{"formula": "hydroxylated monoclinic HfO₂(001) with 7.6 bridging OH per nm²", "case": "recoil ejection of Hf from the surface, kick along the outward normal to the Hf atom, which has 6 Hf-O bonds to the surface and lies 1.70 Å below the highest atom, 1.06 nm² cell at 0 K, one trajectory after a recoil of 12.63 eV, the departing fragment being the kicked atoms with any ligands that hung on them, less any that have broken away", "xc": "r2SCAN molecular dynamics", "remark": "may be off, as the trajectory didn't conserve energy well", "departing fragment's kinetic energy normal to the surface at 199.25 fs [eV]": 0.91, "departing fragment's kinetic energy normal to the surface at 249.91 fs [eV]": 0.59, "departing fragment's kinetic energy normal to the surface at 318.91 fs [eV]": 0.39, "departing fragment's kinetic energy normal to the surface at 383.41 fs [eV]": 0.71, "departing fragment's kinetic energy normal to the surface at 449.41 fs [eV]": 0.43, "departing fragment's kinetic energy normal to the surface at 528.91 fs [eV]": 0.33}